First-principles data

Q: What does r2SCAN+rVV10//rev-vdW-DF2 give for the loss of one I atom from adsorbed CH3I to the Mo(111) surface, leaving CH3* and I* (remark: the same calculation in rev-vdW-DF2 missed its lab check)?
A: The barrier height from the adsorbed reactant to the transition state is 0.06 eV and the E_TS − E(gas-phase reactant) is -1.27 eV.

Q: What does optB88-vdW//rev-vdW-DF2 give for the reaction CH3C(CH)C(CH3)CHO* → CH3C(C)C(CH3)CHO* + H* on Ru(10-15) (remark: the same calculation in rev-vdW-DF2 missed its lab check)?
A: The barrier height from the adsorbed reactant to the transition state is 0.23 eV.